DFT results

Compound; Space group; System; Functional; Remark; Result
tetragonal Zr4CdGa; I422, No. 97; +2% uniaxial strain along [110]; PBEsol; -; lowest optical phonon at the zone centre (negative if imaginary) 85.91 cm⁻¹
rhombohedral Rb3Sc2AlSb3H3; R3, No. 146; -; PBEsol; without LO-TO splitting; top optical phonon 1558 cm⁻¹
WNi2Al; P63/mmc; -; SevenNet-0 (machine-learned potential); -; lowest optical phonon at the zone centre (negative if imaginary) 73.70 cm⁻¹
HfSn3O8; P2/m; -; PBEsol; -; volume 12.3 Å³ per atom